Calculated properties

Calculations on B2 Ga1 Ni8 in C2/m with DFT (r2SCAN) yield a magnitude of e²qQ/h at the B site of 0.344 MHz and a maximum boron nuclear quadrupole resonance (NQR) frequency of 0.182 MHz.

Calculations on In1 La2 Na1 Se4 in P2/m with r2SCAN+rVV10 yield a magnitude of e²qQ/h at the In site of 16.0 MHz and a maximum indium nuclear quadrupole resonance (NQR) frequency of 2.62 MHz.

With r2SCAN+rVV10, we obtain for Cs1 Hg1 Na1 Se1 in P4/nmm a magnitude of e²qQ/h at the Na site of 0.402 MHz, a maximum sodium nuclear quadrupole resonance (NQR) frequency of 0.201 MHz, a V_zz at the Se nucleus of 7.11 ×10²¹ V/m² and an asymmetry parameter η of the Se EFG tensor of 0.00.

Calculations on Ag1 Mg1 Sn1 Zr1 in Pmmm with DFT (r2SCAN) yield a magnitude of e²qQ/h at the Zr site of 5.93 MHz, a maximum zirconium nuclear quadrupole resonance (NQR) frequency of 1.73 MHz, a V_zz at the Ag nucleus of 7.56 ×10²¹ V/m², an asymmetry parameter η of the Ag EFG tensor of 0.65, a V_zz at the Sn nucleus of 22.2 ×10²¹ V/m² and an asymmetry parameter η of the Sn EFG tensor of 0.16.

Calculations on Au1 Cr2 Mn1 N1 in Pmm2 with DFT (r2SCAN) yield a magnitude of e²qQ/h at the N site of 0.741 MHz and a maximum nitrogen nuclear quadrupole resonance (NQR) frequency of 0.596 MHz.

Calculations on In1 Na1 O12 S3 Zn1 in R3c with DFT (r2SCAN) yield a magnitude of e²qQ/h at the Zn site of 0.397 MHz, a maximum zinc nuclear quadrupole resonance (NQR) frequency of 0.119 MHz, a V_zz at the In nucleus of 0.47 ×10²¹ V/m², an asymmetry parameter η of the In EFG tensor of 0.00, a magnitude of e²qQ/h at the In site of 8.78 MHz and a maximum indium nuclear quadrupole resonance (NQR) frequency of 1.46 MHz.

With DFT (r2SCAN), we obtain for Ga2 Ge2 Sr1 in P3̄m1 a magnitude of e²qQ/h at the Ga site of 11.2 MHz, a maximum gallium nuclear quadrupole resonance (NQR) frequency of 5.61 MHz, a V_zz at the Ge nucleus of -2.99 ×10²¹ V/m², an asymmetry parameter η of the Ge EFG tensor of 0.00, a magnitude of e²qQ/h at the Ge site of 14.2 MHz and a maximum germanium nuclear quadrupole resonance (NQR) frequency of 2.36 MHz.

With DFT (r2SCAN), we obtain for Ba2 La1 Nb1 O6 in I4/m a magnitude of e²qQ/h at the La site of 3.39 MHz, a maximum lanthanum nuclear quadrupole resonance (NQR) frequency of 0.726 MHz, a V_zz at the Nb nucleus of 0.57 ×10²¹ V/m², an asymmetry parameter η of the Nb EFG tensor of 0.00, a magnitude of e²qQ/h at the Nb site of 4.38 MHz and a maximum niobium nuclear quadrupole resonance (NQR) frequency of 0.731 MHz.

Calculations on K₃AsS₃ (potassium thioarsenite) in P2₁3 with r2SCAN+rVV10 yield a magnitude of e²qQ/h at the S site of 28.7 MHz and a maximum sulfur nuclear quadrupole resonance (NQR) frequency of 14.4 MHz.

Calculations on K2Th2SnTe6 in C2/m with r2SCAN+rVV10 yield a magnitude of e²qQ/h at the Th site of 349 MHz, a maximum thorium nuclear quadrupole resonance (NQR) frequency of 104 MHz, a V_zz at the Sn nucleus of -3.03 ×10²¹ V/m² and an asymmetry parameter η of the Sn EFG tensor of 0.35.

Calculations on Co2 Hf3 Zn3 in P6̄2m with DFT (r2SCAN) yield a magnitude of e²qQ/h at the Co site of 65.2 MHz, a maximum cobalt nuclear quadrupole resonance (NQR) frequency of 14.0 MHz, a V_zz at the Zn nucleus of -4.61 ×10²¹ V/m², an asymmetry parameter η of the Zn EFG tensor of 0.87, a magnitude of e²qQ/h at the Zn site of 13.6 MHz and a maximum zinc nuclear quadrupole resonance (NQR) frequency of 3.67 MHz.

With DFT (r2SCAN), we obtain for Ga1 Ge1 N2 Ti4 in P6̄m2 a magnitude of e²qQ/h at the Ge site of 92.8 MHz, a maximum germanium nuclear quadrupole resonance (NQR) frequency of 15.5 MHz, a V_zz at the N nucleus of 0.15 ×10²¹ V/m², an asymmetry parameter η of the N EFG tensor of 0.00, a magnitude of e²qQ/h at the N site of 0.074 MHz and a maximum nitrogen nuclear quadrupole resonance (NQR) frequency of 0.055 MHz.

Calculations on Sc2Au8Zn in Immm with DFT (r2SCAN) yield a magnitude of e²qQ/h at the Zn site of 17.6 MHz and a maximum zinc nuclear quadrupole resonance (NQR) frequency of 5.22 MHz.

With DFT (r2SCAN), we obtain for C4 Co1 K1 O4 in C2/c a magnitude of e²qQ/h at the Co site of 9.95 MHz and a maximum cobalt nuclear quadrupole resonance (NQR) frequency of 2.07 MHz.

Calculations on Cu4 Sn2 Sr1 in I4/mcm with DFT (r2SCAN) yield a magnitude of e²qQ/h at the Cu site of 12.2 MHz, a maximum copper nuclear quadrupole resonance (NQR) frequency of 6.44 MHz, a V_zz at the Sn nucleus of -8.11 ×10²¹ V/m² and an asymmetry parameter η of the Sn EFG tensor of 0.05.

Calculations on K1 O6 Sb1 Te1 in P312 with DFT (r2SCAN) yield a magnitude of e²qQ/h at the O site of 6.81 MHz and a maximum oxygen nuclear quadrupole resonance (NQR) frequency of 1.84 MHz.

With r2SCAN+U, we obtain for Bi1 Cu1 Ir1 O6 in Pc a magnitude of e²qQ/h at the Cu site of 107 MHz and a maximum copper nuclear quadrupole resonance (NQR) frequency of 60.3 MHz.

Calculations on Ba3 N6 Sr1 Tc2 in P3̄m1 with DFT (r2SCAN) yield a magnitude of e²qQ/h at the Tc site of 70.7 MHz, a maximum technetium nuclear quadrupole resonance (NQR) frequency of 11.8 MHz, a V_zz at the N nucleus of 6.57 ×10²¹ V/m², an asymmetry parameter η of the N EFG tensor of 0.31, a magnitude of e²qQ/h at the N site of 3.25 MHz and a maximum nitrogen nuclear quadrupole resonance (NQR) frequency of 2.69 MHz.

With DFT (r2SCAN), we obtain for Ga2 Ge1 La8 in C2/m a magnitude of e²qQ/h at the Ge site of 23.3 MHz and a maximum germanium nuclear quadrupole resonance (NQR) frequency of 3.88 MHz.

With DFT (r2SCAN), we obtain for Co1 Ni2 Pt6 in P1̄ a magnitude of e²qQ/h at the Ni site of 9.99 MHz and a maximum nickel nuclear quadrupole resonance (NQR) frequency of 5.47 MHz.

With r2SCAN+rVV10, we obtain for Bi1 La7 N2 Sb2 in I4/mmm a magnitude of e²qQ/h at the Sb site of 88.6 MHz, a maximum antimony nuclear quadrupole resonance (NQR) frequency of 26.6 MHz, a V_zz at the N nucleus of 0.62 ×10²¹ V/m², an asymmetry parameter η of the N EFG tensor of 0.00, a magnitude of e²qQ/h at the N site of 0.306 MHz and a maximum nitrogen nuclear quadrupole resonance (NQR) frequency of 0.229 MHz.

With DFT (r2SCAN), we obtain for Na2Bi(CO3)(PO4) in P21/m a magnitude of e²qQ/h at the Bi site of 231 MHz, a maximum bismuth nuclear quadrupole resonance (NQR) frequency of 38.6 MHz, a V_zz at the C nucleus of 4.02 ×10²¹ V/m², an asymmetry parameter η of the C EFG tensor of 0.47, a V_zz at the P nucleus of -2.37 ×10²¹ V/m² and an asymmetry parameter η of the P EFG tensor of 0.47.

Calculations on Lu1 O7 P2 Rb1 in P2₁/c with DFT (r2SCAN) yield a magnitude of e²qQ/h at the Lu site of 656 MHz and a maximum lutetium nuclear quadrupole resonance (NQR) frequency of 136 MHz.

Calculations on K2NaPdF6 in I4/mmm with DFT (r2SCAN) yield a magnitude of e²qQ/h at the Na site of 1.53 MHz and a maximum sodium nuclear quadrupole resonance (NQR) frequency of 0.763 MHz.